{"compound": "a Ga vacancy near the interface of HfO2 on GaN(0001)", "system": "3.5 Å into the GaN from interface 1, the Ga face, (0001), of GaN against HfO2, at a site bonded to 4 N", "method": "TASK", "remark": "one site in one model; a broken-symmetry spin state; the same calculation in HSE06 missed its lab check", "effective correlation energy U (negative for negative-U behavior), charge state -1 [eV]": 0.59}
{"compound": "C₂H₄ adsorbed on a bare GaAs(110) slab", "system": "molecular adsorption, coverage 0.74 nm⁻²", "method": "ωB97M-V//r2SCAN+rVV10", "remark": "the same calculation in r2SCAN+rVV10 missed its lab check", "adsorbate binding energy E_b (more negative = stronger binding) [eV]": -0.53}
{"compound": "Pd_5 on the α-cristobalite SiO₂(101) surface, surface F concentration 4.9 nm⁻²", "system": "putative global minimum, unreacted with the surface", "method": "DFT-PBEsol", "remark": "the same calculation in r2SCAN+rVV10 missed its lab check; includes a change of depth between the clusters", "dissociation energy into adsorbed 3-atom and 2-atom clusters [eV]": 3.44}
{"compound": "cubic RuSi", "space_group": "No. 221", "system": "under uniaxial compression along [111], all other stress components relaxed", "method": "DFT-PBEsol", "remark": "past the first instability in r2SCAN", "compressive load per unit instantaneous area at 12% axial shortening [GPa]": 75.6, "compressive load per unit instantaneous area at 14% axial shortening [GPa]": 101.7, "compressive load per unit instantaneous area at 16% axial shortening [GPa]": 132.6, "compressive load per unit instantaneous area at 18% axial shortening [GPa]": 168.7, "compressive load per unit instantaneous area at 20% axial shortening [GPa]": 209.9, "compressive load per unit instantaneous area at 22% axial shortening [GPa]": 255.2}
{"compound": "zircon-type ZrSiO₄", "system": "phosphorus–vacancy defect pair (PSi–VSi), charge 0, spin 1/2, about Cs symmetry, nucleus: Zr with 8 O at 2.11 to 2.27 Å, 4.83 Å from the atom with the most spin", "method": "PBEsol on HSE06 geometries", "remark": "the isotropic part lacks core polarization", "b(⁹¹Zr) (axial hf coupling, A∥ = a + 2b) [MHz]": 0.02}
{"compound": "Al(CH₃O)(CH₃)₂···CH₃OH precursor complex on the gas-phase protolysis pathway to Al(CH₃O)₂(CH₃) + CH₄", "system": "2S+1 = 1", "method": "ωB97X-D3(BJ)", "ΔS with respect to the free reactants at 298 K and 1 bar [J/(mol K)]": -159.5, "Σq_Hirshfeld (atoms of reactant 1) [e]": -0.26}
{"compound": "cadmoselite (CdSe)", "system": "bismuth on the selenium site (BiSe)", "method": "r2SCAN+rVV10", "Bader charge on Bi for defect charge state q = +3 [e]": 0.64, "Bader charge on Bi for defect charge state q = +1 [e]": -0.12, "Bader charge on Bi for defect charge state q = 0 [e]": -0.33, "Bader charge on Bi for defect charge state q = -1 [e]": -0.51}
{"compound": "metal–ferroelectric–metal stack (P4mm KNbO₃ (001) film, CoAl (001) electrodes with Co termination, short-circuited)", "system": "16 cation planes thick, ending in NbO₂ below and KO above, CsCl-type CoAl strained to fit the film, abrupt single-domain model, polarized toward the top interface, planes counted from the interface that the polarization points away from", "method": "r2SCAN+rVV10", "remark": "not checked against measurements", "layer-projected DOS at the Fermi energy, cation layer 7 [per eV per cation]": 0.00024, "layer-projected DOS at the Fermi energy, cation layer 8 [per eV per cation]": 4.5e-06, "layer-projected DOS at the Fermi energy, cation layer 9 [per eV per cation]": 0.00016, "layer-projected DOS at the Fermi energy, cation layer 10 [per eV per cation]": 7e-06, "layer-projected DOS at the Fermi energy, cation layer 11 [per eV per cation]": 0.00077, "layer-projected DOS at the Fermi energy, cation layer 12 [per eV per cation]": 4.7e-05}